First-principles data

compound & case & theory & weight of Cl-centered 3p orbitals in the fragmented anion's excess-electron orbital [%] & spatial extent (rms radius) of the excess-electron orbital in the fragmented anion [Å] \\
\hline
gaseous NCl2 & name: nitrogen dichloride & ωB97M-V//ωB97X-D3(BJ) & 98 & 1.3 \\